Simulation summary

LDA predicts that HfGeO4 in I-4m2 (remark: doubtful) has a hole conductivity effective mass (directional harmonic mean) of 3.924 mₑ.

PBEsol predicts that monoclinic Ga3AlO6 in Cm (+3% shear strain between [100] and [010]) has a hole conductivity effective mass (directional harmonic mean) of 2.992 mₑ, an energy difference ΔE with respect to the unstrained lattice of 2.661 meV atom⁻¹ and a σ_shear of 2.781 GPa.